Simulation summary

DFT (LDA) gives P2TeO8 (space group C2/m) (remark: doubtful: it includes the strain energy of another functional's geometry) a ΔEf of -1.79 eV per atom.

revTPSS predicts that C1 N3 Nb2 Ta2 (space group #123) (remark: doubtful: it includes the strain energy of another functional's geometry) has a ΔEf of -0.94 eV per atom.

DFT-PBE predicts that Cr4 Mg1 O8 (space group #216) (FM) has a ΔEf of -2.03 eV per atom.

DFT-PBE gives quartz (silica) (space group #152) a ΔEf of -2.62 eV per atom. In experiments on it, the formation enthalpy is -910.94 kJ/mol (alpha, 298 K).

DFT-PBEsol gives Al5 Ga1 P6 (space group #156) a ΔEf of -0.54 eV per atom.

MACE-MPA-0+D3(BJ) (machine-learned potential) predicts that Ba2 Ca1 O9 Ti3 (space group #65) has a ΔEf of -3.31 eV per atom.

PET-OMat-S (machine-learned potential) gives Au1 Co1 Sn2 (space group #156) a ΔEf of -0.12 eV per atom.

SCAN predicts that Hf1 Si1 Ta1 (space group #62) (remark: doubtful: it includes the strain energy of another functional's geometry) has a ΔEf of -0.69 eV per atom.

DFT (LDA) gives ScAlP2 (space group P3m1) (remark: doubtful: it includes the strain energy of another functional's geometry) a ΔEf of -0.69 eV per atom.

SevenNet-0 (machine-learned potential) predicts that InSc4N5 (space group R3m) has a ΔEf of -1.34 eV per atom.

DFT-r2SCAN predicts that Ga2 Pt1 Zn1 (space group #164) has a ΔEf of -0.37 eV per atom.

LAK gives Co1 F4 In1 (space group #215) a ΔEf of -2.29 eV per atom.

DFT-PBE gives Ge7C (space group P-43m) a ΔEf of 0.30 eV per atom.

MACE-MPA-0 (machine-learned potential) gives O9 Pb3 Ti2 Zr1 (space group #164) a ΔEf of -2.48 eV per atom.

DFT-PBEsol gives ordered Mg0.5Hg0.5O (space group #156) a ΔEf of -1.40 eV per atom.

DFT (LDA) predicts that ordered In0.75Ga0.25Se (space group #156) (remark: doubtful: it includes the strain energy of another functional's geometry) has a ΔEf of -0.50 eV per atom.

DFT-PBE predicts that ε-FeSi (space group P213) has a ΔEf of -0.48 eV per atom. Measurements on it find a formation enthalpy of -80.4 kJ/mol (298 K).

rVV10 gives ordered W0.5Mo0.5STe (space group #187) a ΔEf of -0.45 eV per atom.

PET-OMat-S (machine-learned potential) gives Al1 Ga1 Te3 (space group #74) a ΔEf of -0.17 eV per atom.

DFT-PBEsol predicts that O6 Sc3 Y1 (space group #146) (remark: doubtful: it includes the strain energy of another functional's geometry) has a ΔEf of -3.62 eV per atom.

rev-vdW-DF2 gives PbZnS2 (space group P-6m2) a ΔEf of -0.51 eV per atom.

DFT-PBEsol predicts that ordered ScGa0.5Al0.5O3 (space group #146) (remark: doubtful: it includes the strain energy of another functional's geometry) has a ΔEf of -3.01 eV per atom.

DFT-PBEsol predicts that full-Heusler TaFe2Al (space group Fm-3m) has a ΔEf of -0.50 eV per atom.

SevenNet-0 (machine-learned potential) gives PbSi7C8 (space group P3m1) a ΔEf of 0.05 eV per atom.

RPBE gives Cd1 Mg2 Se3 (space group #164) a ΔEf of -1.01 eV per atom.

DFT-PBE gives GeBiSbTe4 (space group P2) a ΔEf of -0.06 eV per atom.

DFT (LDA) predicts that SnZnTe2 (space group P-4m2) has a ΔEf of -0.08 eV per atom.

DFT-PBEsol gives RuCoNi (space group C2/m) a ΔEf of 0.12 eV per atom.

DFT-PBEsol predicts that ordered BaZr0.5Ti0.5Se3 (space group #164) has a ΔEf of -1.58 eV per atom.

DFT-PBEsol predicts that Lu1 O7 Sc1 Ti2 (space group #15) has a ΔEf of -3.34 eV per atom.

PET-OMat-S (machine-learned potential) predicts that K1 La1 Si4 (space group #47) has a ΔEf of -0.21 eV per atom.

DFT-PBE gives Au1 Cu1 O1 (space group #67) a ΔEf of -0.12 eV per atom.